The Na_i defect in cubic scandium sesquioxide [Ia-3] (under the most favourable growth conditions for the dopant, Δμ_Na = 0 eV relative to the elemental phase) was studied in r2SCAN with HSE06 band edges (remark: a lower state may be missing; not checked against measurements), where its ΔEf(q = +1) with the Fermi energy at the VBM equals -1.87 eV, its ΔEf(q = 0) with the Fermi energy at the VBM equals 3.05 eV and its defect formation energy at mid-gap equals 0.98 eV.
The band of the Si-H stretch of SiH bonded to three Si (one mode per cell) at the reacting site after the step SiH4(g) → SiH3* + H* (at the two atoms of one dimer (bare Si and bare Si)) on clean Si(001)-(2×1) surface (simulation cell of 2.4 nm²) was studied in r2SCAN+rVV10 (remark: the product may have lower forms), where its band position (harmonic approximation) equals 2158 cm-1, its anharmonicity-corrected wavenumber (Morse model) equals 2078 cm-1 and its ν̃_harm with H replaced by ²H equals 1553 cm-1.
Within r2SCAN+rVV10, H2 adsorbed on a full inhibitor layer of butylphosphonic acid (bound by BuPO3H2 + OH* → PC4H10O3* + H2O; 0.7 per nm²) on methylated a-SiO2 (SiOCH model) with 2.8 Si-CH3 and 1.4 OH per nm² (supercell area of 1.45 nm²) (remark: one patch of a glass that a learned potential made; the slab may have a lower form) is found to have a nearest-neighbour distance from the molecule's H to surface O of 2.46 Å and a net QTAIM (Bader) charge of the adsorbed species of 0.00 e.
the gas-phase reaction Ir(C5Me5)(CO)2 → Ir(C5Me5)(CO) + CO was studied in r2SCAN-D4//PBE0-D3(BJ) (remark: not checked against measurements; a ground state's spin is unsure), where its BDE_298 equals 290.0 kJ mol⁻¹.
rutile-phase TiO2 with 3 substitutional Ce on the Ti sublattice per 8-formula-unit supercell (one special quasirandom structure, relaxed to zero stress, C2, a ≤ b in the ideal rutile setting) was studied in DFT-LDA (remark: the same calculation in PBEsol on the r2SCAN+rVV10 structure missed its lab check), where its optical dielectric constant along the a axis equals 6.42, its ε^∞_bb equals 6.42 and its optical-frequency dielectric constant for E ∥ c equals 7.86.
Within transition-state theory on RPBE//r2SCAN+rVV10, the etch step (*N)3SiF + HF(g) + H2O(g) → (*N)2SiF2 + *NH + H2O(g) (HF breaking the Si-N back bond, with H2O as the proton's relay) on amorphous Si3N4 with 4.3 NH2 and 4.3 NH per nm² (Si site with initial d(Si–F) = 1.59 Å and d(Si–N) = 1.73, 1.76, 1.78 Å, 1.16 nm² supercell) (remark: r2SCAN+rVV10 missed its lab check on barriers; its edge-sharing tetrahedra may be unusually reactive; one patch of a glass that a learned potential made; one site of one small amorphous model; the surface is metastable, as it has a lower form) is found to have a log10 of the rate coefficient in s⁻¹ for crossing the activation barrier from the adsorbed state, 25 °C of -9.7, a log10 of the rate coefficient in s⁻¹ for crossing the activation barrier from the adsorbed state, 250 °C of 0.1 and a log10 of the rate coefficient in s⁻¹ for crossing the activation barrier from the adsorbed state, 600 °C of 5.3.
The As_i defect in c-diindium trioxide (in the q = +3 charge state) was studied in HSE06 (partly with r2SCAN force constants) + T-matrix (remark: not checked against measurements; the defect's scattering is probably a little low; a weak resonance can come from the cell's size; rough, as an atom is too loosely held to be harmonic), where its ν_res for phonon scattering equals 0.43 THz.
An O atom (bonded to 2 Ga and 2 Zn at 1.88 to 2.03 Å) in amorphous InGaZnO_x (In/Ga/Zn molar ratio 1/2/1) (quenched, defect-free, sample ID 1) was studied in LAK on r2SCAN geometries (remark: such values missed their lab check; a learned potential made the glass; the sign means little, as η is near 1), where its ¹⁷O quadrupolar coupling constant C_Q equals 1.86 MHz.
Within rev-vdW-DF2, Si interstitial impurity inside a free-standing trigonal-prismatic (2H) WS2 monolayer (remark: the same atoms are lower as another defect; not checked against measurements) is found to have a formation energy when neutral (from diamond-structure Si) of 5.15 eV.
the reaction Zn(Me-amd)* → Zn* + Me-amd* on Rh(111) (Me-amd: N,N'-dimethylacetamidinate) was studied in harmonic transition-state theory on optB88-vdW//rev-vdW-DF2 (remark: the same calculation in rev-vdW-DF2 missed its lab check on barriers), where its lg(k_fwd/s⁻¹) at 200 °C equals 12.6, its lg(k_fwd/s⁻¹) at 300 °C equals 12.6, its lg(k_fwd/s⁻¹) at 400 °C equals 12.6 and its log10 of the reverse reaction rate per site in s⁻¹ at unit coverages and 300 °C equals 9.6.
Within HSE06 on r2SCAN geometries, Sn-doped Ge (Fd-3m, 6.8×10²⁰ cm⁻³, 1.56 at.% substitutional Sn) (periodic dopants in the neutral charge state, undoped r2SCAN lattice vectors, spin-orbit effects omitted, bottom of the conduction band taken at L) (remark: this method missed its lab check; other states lie between the host-like edges; the band edge that is followed isn't the host's outermost in this method) is found to have a computed bandgap shift upon doping, measured between the host-like band edges of -0.002 eV.
A surface O atom (bonded to 3 Zr, and to C of the adsorbate; 0.4 Å below the adsorbate-free surface's top heavy atom) beside reacted hexafluorobutadiene (split into C4F4 (on O and Zr) and 2 × F (on Zr)) on bare monoclinic ZrO2(-111) (coverage 0.75 per nm²) was studied in r2SCAN on r2SCAN+rVV10 geometries (remark: other products may be lower), where its Bader effective charge of oxygen in the ground state equals -1.30 e and its Q_Bader of O (final state, incl. core-hole charge) equals -0.78 e.